{"compound": "Na2SrTa2O7", "space_group": "I4/mmm", "method": "r2SCANh", "average volume per atom [Å3/atom]": 13.2}
{"compound": "LuFe2", "space_group": "P63/mmc", "method": "r2SCAN meta-GGA", "average volume per atom [Å3/atom]": 15.8}
{"compound": "YThFe4Ge4", "space_group": "P4/mmm", "method": "GGA-PBEsol", "average volume per atom [Å3/atom]": 15.8}
{"compound": "Zr2GaC", "space_group": "P6_3/mmc", "method": "r2SCAN meta-GGA", "average volume per atom [Å3/atom]": 17.0}
{"compound": "EuMg2FeH8", "space_group": "P-3m1", "method": "r2SCAN meta-GGA", "average volume per atom [Å3/atom]": 9.1}
{"compound": "Cs10Ag5F16", "space_group": "I4/m", "method": "r2SCAN meta-GGA", "average volume per atom [Å3/atom]": 23.2}
{"compound": "RbPt2Se3", "space_group": "R-3m", "method": "GGA-PBE", "average volume per atom [Å3/atom]": 32.6}
{"compound": "Sr2YVO6", "space_group": "P2_1/c", "method": "r2SCAN meta-GGA", "average volume per atom [Å3/atom]": 13.2}
{"compound": "Fr2CdSnPo4", "space_group": "C2/c", "method": "r2SCAN+rVV10", "average volume per atom [Å3/atom]": 45.7}
{"compound": "rhombohedral chromium(III) sulfide", "method": "GGA-PBE", "average volume per atom [Å3/atom]": 16.9}
{"compound": "Na2NiIO6", "space_group": "P1", "method": "r2SCAN+U", "average volume per atom [Å3/atom]": 12.0}
{"compound": "NpMnB4", "space_group": "Cmmm", "method": "r2SCAN meta-GGA", "average volume per atom [Å3/atom]": 9.8}
{"compound": "Li5Zn4Pb", "space_group": "C2", "method": "r2SCAN meta-GGA", "average volume per atom [Å3/atom]": 15.6}
{"compound": "KCuZrTe3", "space_group": "Cmcm", "method": "HSE06 hybrid DFT", "average volume per atom [Å3/atom]": 30.1}
{"compound": "Ca3PtO", "space_group": "Pm-3m", "method": "GGA-PBE", "average volume per atom [Å3/atom]": 20.8}
{"compound": "HoBi4Sb12", "space_group": "R-3m", "method": "r2SCAN meta-GGA", "average volume per atom [Å3/atom]": 32.2}